DFT results

[r2SCAN+rVV10] isolated Sc atom on defective free-standing ML 1T-PtS2 (one V_S, upper S sublayer), at the highest point of the minimum-energy path through the sheet: deformation energy of the sheet = 4.24 eV
[r2SCAN+rVV10] one Ne atom on free-standing monolayer 1H-MoS2 with two S vacancies, one in each face and as close as they can be, at the transition state for passing through (remark: bonds of the sheet break open): deformation energy of the sheet = 4.15 eV, net spin moment = 2 μB, size of the largest atomic moment that opposes the main one (in its PAW sphere) = 1.12 μB, size of the largest atomic moment (in its PAW sphere) = 1.50 μB
[r2SCAN+rVV10] single Ti atom on free-standing 1L 1H-MoS2 with one S vacancy in the upper face at ε = +4% (biaxial tension), at the highest point of the minimum-energy path through the sheet: deformation energy of the sheet = 4.80 eV
[r2SCAN+rVV10] one Si atom on free-standing monolayer h-BN, single B vacancy with 3 rim atoms replaced by O, TS geometry for crossing the membrane (remark: bonds of the sheet break open): deformation energy of the sheet = 7.00 eV, net spin moment = 0.00 μB
[r2SCAN+rVV10] isolated Nb atom on defective free-standing ML 1T-SnS2 (one V_S, upper S sublayer), at the highest point of the minimum-energy path through the sheet: deformation energy of the sheet = 2.71 eV